[rev-vdW-DF2] (1,5-cyclooctadiene)(ethylcyclopentadienyl)iridium adsorbed on Ir(111), with a quarter layer of O in fcc hollows (2×2), undissociated, 0.98 molecules/nm²: shortest bond from adsorbate C to surface Ir = 2.15 Å